beta-trisilicon tetranitride, phosphorus substitutional on nitrogen (PN), N site in a shell of 3 Si, mean radius 1.74 Å, charge states 0 and -1 with net moments of 0 μB and 1 μB respectively / HISS + one-dimensional multiphonon theory with HSE06 coupling (remark: one charge is never the lowest (negative U); the carrier changes its orbital on the way; such values missed their lab check badly, and real capture can be far faster) / direct multiphonon electron capture cross-section at 300 K, charge state 0: 5.3e-16 cm²
monoclinic zirconium oxide, ruthenium substitutional on zirconium (RuZr), total magnetic moment 3 μB for q = +1 and 2 μB for q = 0 / DD-r2SCAN + one-dimensional multiphonon theory with HSE06 coupling (remark: the host also self-traps holes; such values missed their lab check badly, and real capture can be far faster) / direct multiphonon-emission cross section for valence-band hole capture at 300 K, q = 0: 2.6e-21 cm²
monoclinic hafnium dioxide, hydrogen–nitrogen complex (H_i–N_i), total magnetic moment 0 μB for q = 0 and 1 μB for q = -1 / HSE06 + one-dimensional multiphonon theory (remark: one charge is never the lowest (negative U); the host also self-traps holes; other routes probably dominate; such values missed their lab check badly, and real capture can be far faster) / direct multiphonon-emission cross section for valence-band hole capture at 300 K, q = -1: 6.5e-19 cm² / direct multiphonon-emission cross section for valence-band hole capture at 150 K, q = -1: 4.3e-19 cm² / direct multiphonon-emission cross section for valence-band hole capture at 450 K, q = -1: 1.2e-18 cm² / C_p (300 K, direct multiphonon capture, defect charge q = -1 before capture): 4.3e-12 cm³/s / activation energy of the hole capture cross section near 300 K for charge state -1: 0.03 eV
diamond cubic elemental silicon, gold–carbon complex (AuSi–CSi), total magnetic moment 1 μB for q = 0 and 2 μB for q = -1 / HISS + one-dimensional multiphonon theory with HSE06 coupling (remark: the spin is unsure; other routes probably dominate; such values missed their lab check badly, and real capture can be far faster) / direct multiphonon electron capture cross-section at 300 K, charge state 0: 5.3e-24 cm²